At the HSE (33% exact exchange) defect energies in mass action level, SnS grown at 600 °C (anion share 1) with Na at a doping level of 10^19.8 cm⁻³ shows a log10 of the hole concentration in cm⁻³ of 19.83, a log10 of the compensating charge concentration in cm⁻³ of 16.04, a log₁₀(solubility/cm⁻³) of 20.02 and a dopant supersaturation of -0.0837 eV.
At the DFT code (r2SCAN) level, GaSb doped to 10^20.53 cm⁻³ with zinc and grown at 700 °C in 10^0 bar of hydrogen with the anion chemical potential a fraction 0.5 of the way from the anion-poor to the anion-rich limit shows a log10 of the hole concentration in cm⁻³ of 20.53.
At the VASP (PBEsol with hybrid band edges) level, AlAs–GaAs mixed crystal with 45% GaAs and Be impurities at a density of 10^19.55 cm⁻³ (growth conditions: 700 °C, anion share 0.7) shows a log10 of the hole concentration in cm⁻³ of 19.13, a log10 of the compensating charge concentration in cm⁻³ of 18.9, a log₁₀(solubility/cm⁻³) of 19.62 and a dopant supersaturation of -0.00966 eV.
According to VASP (PBEsol with hybrid band edges), Si, doped with 10^17.25 cm⁻³ In, grown at 1160 °C has a log10 of the hole concentration in cm⁻³ of 17.05, a log10 of the compensating charge concentration in cm⁻³ of 12.73 and a log₁₀(solubility/cm⁻³) of 17.52.
According to HSE (33% exact exchange) defect energies in mass action, GaAs–GaP mixed crystal with 40% GaP and Be impurities at a density of 10^18.25 cm⁻³ (growth conditions: 900 °C, anion share 0.4) has a log10 of the hole concentration in cm⁻³ of 18.18 and a dopant supersaturation of -0.658 eV.
According to VASP (PBEsol with hybrid band edges), WS2 grown at 1100 °C (anion share 0) with Ta at a doping level of 10^20.2 cm⁻³ has a log10 of the hole concentration in cm⁻³ of 19.10 and a dopant supersaturation of -0.444 eV.
At the HSE (33% exact exchange) defect energies in mass action level, CuI–CuBr mixed crystal with 20% CuBr and Li impurities at a density of 10^16.5 cm⁻³ (growth conditions: 240 °C, anion share 0.81) shows a log10 of the hole concentration in cm⁻³ of 19.93.
At the VASP (PBEsol) level, GaSe grown at 900 °C (anion share 1) with Zn at a doping level of 10^17.5 cm⁻³ shows a log10 of the hole concentration in cm⁻³ of 17.15 and a dopant supersaturation of -0.290 eV.
At the DFT code (r2SCAN) level, ZnTe, doped with 10^19.3 cm⁻³ P, grown at 1000 °C with anion share 0 and 10^0 bar of hydrogen shows a log10 of the hole concentration in cm⁻³ of 19.30 and a dopant supersaturation of -0.572 eV.
According to our DFT code (r2SCAN), GaAs grown at 800 °C (anion share 0) with Ge at a doping level of 10^17 cm⁻³ has a log10 of the hole concentration in cm⁻³ of 17.43, a log₁₀(solubility/cm⁻³) of 20.21 and a dopant supersaturation of -1.16 eV.
According to our DFT code (r2SCAN), BAs grown in a hydrogen ambient (10^−2 bar, 750 °C, anion share 1) with Be at a doping level of 10^19.3 cm⁻³ and given a post-growth anneal at 750 °C has a log10 of the hole concentration in cm⁻³ of 19.30, an EA − EV of 0.0464 eV and a dopant supersaturation of 0.0618 eV.
According to VASP (PBEsol with hybrid band edges), SnSe–SnS mixed crystal with 35% SnS and Na impurities at a density of 10^19.86 cm⁻³ (growth conditions: 480 °C, anion share 1) has a log10 of the hole concentration in cm⁻³ of 19.86, a log10 of the compensating charge concentration in cm⁻³ of 15.1, a log₁₀(solubility/cm⁻³) of 20.07 and a dopant supersaturation of -0.0777 eV.
According to HSE (33% exact exchange) defect energies with mass action, ZnSe, doped with 10^15.9 cm⁻³ Li, grown at 700 °C with anion share 1 has a log10 of the hole concentration in cm⁻³ of 15.89, a log10 of the compensating charge concentration in cm⁻³ of 12.91 and a dopant supersaturation of -0.933 eV.
At the VASP (PBEsol with hybrid band edges) level, CuScO2 grown at 1100 °C (anion share 0.7, Cu share 0) with Mg at a doping level of 10^19.85 cm⁻³ shows a log10 of the hole concentration in cm⁻³ of 17.46 and a dopant supersaturation of -0.385 eV.
According to VASP (PBEsol with hybrid band edges), Al-doped 4H-SiC (10^18.8 cm⁻³) grown at 2200 °C with an anion share of 1 has a log10 of the hole concentration in cm⁻³ of 16.46, a log10 of the compensating charge concentration in cm⁻³ of 15.35 and a dopant supersaturation of -1.26 eV.
At the HSE (25% exact exchange in Si, 33% in Ge) defect energies in mass action level, silicon (dopant: boron, concentration: 10^18.6 atoms/cm³, growth temperature: 1150 °C) shows a log10 of the hole concentration in cm⁻³ of 18.60, a log₁₀(solubility/cm⁻³) of 19.59 and a dopant supersaturation of -0.374 eV.
According to VASP (PBEsol), WSe2 grown at 1100 °C (anion share 0.85) with Nb at a doping level of 10^20.65 cm⁻³ has a log10 of the hole concentration in cm⁻³ of 20.65, an EA − EV of 0.0789 eV, a log₁₀(solubility/cm⁻³) of 21.11 and a dopant supersaturation of -0.317 eV.
According to VASP (PBEsol with hybrid band edges), SnS–SnSe mixed crystal with 10% SnSe and Na impurities at a density of 10^18.5 cm⁻³ (growth conditions: 300 °C, anion share 0.85) has a log10 of the hole concentration in cm⁻³ of 18.51, a log₁₀(solubility/cm⁻³) of 19.60 and a dopant supersaturation of -0.264 eV.
According to VASP (PBEsol with hybrid band edges), MoS2 grown at 700 °C (anion share 0.1) with Nb at a doping level of 10^19 cm⁻³ has a log10 of the hole concentration in cm⁻³ of 17.83, an EA − EV of 0.177 eV and a dopant supersaturation of -0.179 eV.
At the DFT code (r2SCAN) level, MoS2–WS2 mixed crystal with 15% WS2 and P impurities at a density of 10^19.7 cm⁻³ (growth conditions: 650 °C, anion share 0.7) shows a log10 of the hole concentration in cm⁻³ of 19.22, a log10 of the compensating charge concentration in cm⁻³ of 12.65, a log₁₀(solubility/cm⁻³) of 17.36 and a dopant supersaturation of 0.709 eV.
According to VASP (PBEsol with hybrid band edges), gallium-doped silicon with a dopant concentration of 10^20.25 cm⁻³, grown at 1200 °C under a hydrogen partial pressure of 10^0 bar and subsequently annealed at 725 °C has a log10 of the hole concentration in cm⁻³ of 20.25, an EA − EV of 0.0431 eV and a dopant supersaturation of 0.125 eV.
At the VASP (PBEsol with hybrid band edges) level, BP grown at 1100 °C (anion share 0.35) with Be at a doping level of 10^19 cm⁻³ shows a log10 of the hole concentration in cm⁻³ of 18.76, a log₁₀(solubility/cm⁻³) of 19.08 and a dopant supersaturation of -0.0435 eV.
At the HSE (33% exact exchange) defect energies in mass action level, CdTe grown at 800 °C (anion share 0.2) with Sb at a doping level of 10^16.65 cm⁻³ shows a log10 of the hole concentration in cm⁻³ of 15.73, a log10 of the compensating charge concentration in cm⁻³ of 14.74 and a dopant supersaturation of -0.700 eV.
According to VASP (PBEsol with hybrid band edges), WSe2 grown at 650 °C (anion share 0.3) with Sb at a doping level of 10^18.5 cm⁻³ has a log10 of the hole concentration in cm⁻³ of 16.60, a log10 of the compensating charge concentration in cm⁻³ of 15.95 and a dopant supersaturation of 0.703 eV.